Calculated properties

formula  space group  case  theory  remark  result
tetragonal Sc2La2Ge2N  I4/mmm, No. 139  -  PET-OMat-S (machine-learned potential)  -  formation energy from the elements -1.20 eV atom⁻¹
Ir4Rh  I4/m  (110) surface, 4.3 Å film  DFT-r2SCAN  -  density of states within about 0.2 eV of the Fermi energy 1.752 states/eV per atom
Ag2O3  Fdd2  Hf substituting for Ag, 1 in 12  DFT-HSE06  -  substitution energy E_sub -10.40 eV
monoclinic BiYO4  C2/c, No. 15  (010) slab, 5.5 Å film  DFT-PBEsol  -  E_surf 1.38 J/m^2
orthorhombic Sn4Cu  Ccce, No. 68  -  SOGGA  -  density of states within about 0.4 eV of the Fermi energy 0.421 states/eV per atom
cubic NiRuSc2  Fm-3m, No. 225  neutral Ni on the Ru site (NiRu), 32-atom cell, from the pure elements  rev-vdW-DF2  doubtful: it includes the strain energy of another functional's geometry  defect formation enthalpy ΔHf 0.17 eV
AlIr2W  -  (110) film, about 10 Å thick, with Ag for the outermost Al  DFT-PBEsol  -  workfunction 5.10 eV
trigonal Nb3S4  P-3m1, No. 164  sheet, 2 layers  r2SCAN+D3(BJ)-ATM+SOC  -  cleavage energy 0.33 J/m^2
Sc5Ir4Ga  P4/mmm  (110) surface, 6.8 Å film  DFT-PBEsol  -  workfunction 4.18 eV
tetragonal Hf3Te  I-4, No. 82  -  optPBE-vdW  -  density of states within about 0.4 eV of the Fermi energy 0.695 states/eV per atom
MgGa5O8  F-43m  -  OFR2  -  density of states within about 0.4 eV of the Fermi energy 0.081 states/eV per atom
In8Te2Se3S3  -  N substituting for Se (site 3 of 3) in a sheet, 1 in 6  HSEsol  doubtful  calculated maximum bandgap in the neighbourhood of the Fermi energy 1.032 eV
orthorhombic Mn2YPN  Cmcm, No. 63  (100) slab, 5.4 Å film  r2SCAN+rVV10  -  workfunction 3.71 eV
triclinic Re2SSe3  P-1, No. 2  -  HSE06+D3  -  cell parameter a 6.506 Å; length of lattice vector b 6.678 Å; lattice constant c 6.640 Å; theoretical density 8.822 g cm⁻³; average nearest-neighbor distance 2.402 Å; mean layer spacing 6.376 Å
tetragonal Y2Ge3N4O3  P-42_1m, No. 113  -  r2SCAN+D3(BJ)  -  volume 12.9 Å³/atom
orthorhombic Ge5Si2  Imma, No. 74  neutral Si vacancy (VSi), 28-atom cell, Si-rich  DFT-r2SCAN  doubtful: a label or description may not fit the structure that was computed  defect formation enthalpy ΔHf 2.70 eV